Computed values

Crystal & Symmetry & System & Functional & Remark & Result \\
\hline
uncovered Mo(110) surface & - & reaction TiCl4 → TiCl3* + Cl* (dissociative adsorption), slab model with a 1.12 nm² lateral cell & rev-vdW-DF2//r2SCAN+rVV10 & not checked against measurements & E_ads before reaction (negative = bound) -3.57 eV; energy of the product at the best site found, relative to the separated reactants -3.55 eV \\
cubic Sc2O3 & Ia-3 & silicon replacing scandium (Si_Sc), Wyckoff position 24d, coordinated by 6 O at an average distance of 2.12 Å & DD-RSH-CAM & the host's gap may be too wide; this method missed its lab check & (+1/-1) thermodynamic transition level above the valence band edge 5.93 eV; (+1/-1) thermodynamic transition level below the conduction band edge 1.35 eV \\
gaseous AlMe2(NHMe) & - & name: dimethyl(methylamido)aluminium & binary-encounter-Bethe (BEB) theory on Hartree-Fock orbitals with an ωB97M-V threshold & not checked against measurements & total electron impact ionisation cross-section at 70 eV 14.3 Å²; total electron impact ionisation cross-section at 100 eV 13.8 Å²; total electron impact ionisation cross-section at 200 eV 10.8 Å²; total electron impact ionisation cross-section at 500 eV 6.21 Å²; total electron impact ionisation cross-section at 1000 eV 3.74 Å² \\
splitting of a free InHCl2 molecule into neutral InHCl and Cl fragments & - & - & B2GP-PLYP-D3(BJ)//ωB97X-D3(BJ) & not checked against measurements & BDE at 0 K 3.86 eV \\